First-principles data

When Ba migration by the interstitial mechanism in Ba3AlGe2 [Pnma] (path: the easiest) is calculated with r²SCAN on a learned potential's paths, the barrier height for migration is 0.52 eV.

We ran DFT-HSE06 on a $\mathrm{H_{i}}$ center in YOF [Pnma] and found that its (-/+) CTL above the VBM is 3.81 eV and its (-/+) CTL below the CBM is 2.84 eV.

When a dilute Si dopant in TiTaN$_{2}$ [P4/mmm] is calculated with DFT-r2SCAN (remark: it replaces Ta), the ΔH$_{soln}$ (at solute saturation) is 1.64 eV and the volume difference relative to the pure host is -5.7 Å³ per solute atom.

We ran r²SCAN+rVV10 with HSE06 band edges on a $\mathrm{As_{Se}}$ center in AgGa$_{2}$AsSe$_{2}$ [I-4m2] (remark: further charges may be stable) and found that its (-/0) CTL above the VBM is 0.84 eV and its (-/0) CTL below the CBM is 0.07 eV.

We ran DFT-HSE06 on a $\mathrm{v_{O}}$ center in KTP-type KSnO(PO$_{4}$) (crystallographic site 4a located at 0.24, 0.54, 0.68) and found that its (0/2+) CTL above the VBM is 2.41 eV, its (0/2+) CTL below the CBM is 2.77 eV, its (-/0) CTL above the VBM is 4.58 eV, its (-/0) CTL below the CBM is 0.60 eV, its (2-/-) CTL above the VBM is 4.69 eV and its (2-/-) CTL below the CBM is 0.50 eV.

We ran DFT-r2SCAN on a dilute Si dopant in anti-CdI2-type Ag$_{2}$F (remark: it replaces Ag) and found that its ΔH$_{soln}$ (at solute saturation) is 6.12 eV and its volume difference relative to the pure host is 13.2 Å³ per solute atom.

We ran PBE0 on the $\mathrm{Y_{Hf}}$–$\mathrm{Y_{Hf}}$ pair in ordered Hf$_{0.5}$Zr$_{0.5}$O$_{2}$ [Pc] (ordered mixed crystal) and found that its (2-/0) CTL above the VBM is 1.16 eV.

We ran r²SCAN+U on a randomly mixed alloy of Ni$_{0.75}$Zn$_{0.25}$CO$_{3}$ [R-3c] and found that its energy of mixing is 0.6 meV/atom, its interaction parameter Ω is 0.015 eV per shared site, its spin magnetisation per atom is 0.00 Bohr magnetons per atom, its density is 4.40 g/cc and its V/V$_{Vegard}$ − 1 is 0.0 %.

When the (111) surface of Cs$_{2}$KMn$_{3}$F$_{12}$ [C2/c] (top layer CsF (out of CsF$_{2}$), then F, CsF (out of CsF$_{2}$) and F, from the bulk band edges) is calculated with r²SCAN+U, the electron affinity (EA) is 4.25 eV.

When Sc vacancy in ScInO3 [R-3] (in the growth that favours it most) is calculated with r²SCAN with HSE06 band edges (remark: further charges may be stable), the E$_{f}$(q = -3, E$_{F}$ = E$_{VBM}$) is 11.09 eV.

When a $\mathrm{v_{O}}$ center in orthorhombic Sb$_{2}$O$_{3}$ [Pccn] (Wyckoff 4c, x = 0.25, y = 0.25, z = 0.02) is calculated with DD-RSH-CAM (remark: further charges may be stable), the (0/2+) CTL above the VBM is 2.50 eV and the (0/2+) CTL below the CBM is 1.35 eV.

When Ge on Hg's site in Ag2HgGeS4 [Pc] is calculated with r²SCAN with HSE06 band edges (remark: further charges may be stable), the (0/2+) CTL above the VBM is 0.84 eV and the (0/2+) CTL below the CBM is 0.70 eV.

We ran r²SCAN+rVV10 on the (001) surface of CuZn2GaTe4 [I-42m] (ending in half a plane of Zn over 2 Te) and found that its isotropic surface stress f (tensile positive) is 0.0 N/m.

We ran DFT-HSE06 on a $\mathrm{Ti_{i}}$ center in rutile (TiO$_{2}$) (remark: further charges may be stable) and found that its zero-phonon line for hole capture in charge state +3 is 2.95 eV, its relaxation energy for hole capture in charge state +3 is 0.76 eV, its average vibrational quantum for hole capture by a center of charge +3 is 79 meV, its HR factor S, lower limit (h⁺ capture, charge state +3) is 9.6, its classical energy barrier for hole capture by multiphonon emission at charge +3 is 1.59 eV and its vertical emission energy for radiative hole capture by the +3 state is 2.19 eV.

When the (100) surface of NaAuIn$_{2}$ [Cmcm] (top layer NaAuIn$_{2}$, then NaAuIn$_{2}$) is calculated with DFT-r2SCAN, the surface relaxation Δz of the outer Na atoms (relative to the slab center, outward positive) is -0.02 Å, the surface relaxation Δz of the outer Au atoms (relative to the slab center, outward positive) is -0.20 Å and the surface relaxation Δz of the outer In atoms (relative to the slab center, outward positive) is 0.07 Å.

When CH$_{2}$HgN$_{5}$ [P2$_{1}$/c] is calculated with r²SCAN+rVV10, the energy above hull (E$_{hull}$) is 256 meV/atom, the atomisation energy per atom is 4.01 eV atom⁻¹, the density is 4.47 g/cc and the ΔE$_{f}$ with SOC is 0.112 eV atom⁻¹.

We ran r²SCAN+rVV10 with HSE06 band edges on a $\mathrm{O_{As}}$ center in Ba$_{3}$Al$_{3}$As$_{5}$ [R-3c] (at (0.63, 0, 0.25) on a 18e lattice site) and found that its (-/+) CTL above the VBM is 1.49 eV and its (-/+) CTL below the CBM is 0.46 eV.

We ran DFT-r2SCAN on a small electron polaron in NaW$_{2}$O$_{5}$(AsO$_{4}$) [P2$_{1}$2$_{1}$2$_{1}$] and found that its polaron stabilization energy is 0.31 eV, its energy level below the conduction band minimum is 1.12 eV and its energy cost of the lattice distortion is 0.81 eV.

When the (0001) surface of Ba$_{3}$(BO$_{3}$)As [P6$_{3}$/mmc] (top layer half a layer of As, then Ba) is calculated with DFT-r2SCAN, the γ$_{surf}$ is 0.90 J/m^2.

We ran r²SCAN+rVV10 with HSE06 band edges on S on O's site in Te3SeO8 [P-1] (site 2i at 0.32 0.36 0.07, in the growth that favours it most) (remark: further charges may be stable) and found that its E$_{f}$(q = -3, E$_{F}$ = E$_{VBM}$) is 12.28 eV and its E$_{f}$(q = -4, E$_{F}$ = E$_{VBM}$) is 14.40 eV.

As measured, Si (Fd-3m) has an ionisation energy of 5.1 eV (sum of gap and electron affinity). When the (0001) surface of hexagonal diamond Si [P6$_{3}$/mmc] (top layer Si, then Si, from the bulk band edges) is calculated with DFT-HSE06, the ionization potential (IP) is 4.86 eV.

We ran DFT-HSE06 on the $\mathrm{H_{i}}$–$\mathrm{H_{i}}$ pair in alpha-BeO and found that its (0/2+) CTL above the VBM is 3.99 eV, its (0/2+) CTL below the CBM is 5.59 eV, its (2-/0) CTL above the VBM is 6.91 eV and its (2-/0) CTL below the CBM is 2.67 eV.

We ran r²SCAN+rVV10 on PaHCl2 [R3m] and found that its magnitude of the Pa spin magnetic moment with spin-orbit coupling is 1.08 μB and its net spin magnetic moment including spin–orbit interaction is 1.94 μB per formula unit.

We ran r²SCAN+rVV10 with HSE06 band edges on a $\mathrm{F_{Se}}$ center in Ba$_{3}$P$_{2}$Se$_{8}$ [P2$_{1}$/c] (Wyckoff 4e, fractional coordinates (0.12, 0.55, 0.15), defect formation energy minimized over allowed chemical potentials) and found that its midgap formation energy is 1.44 eV.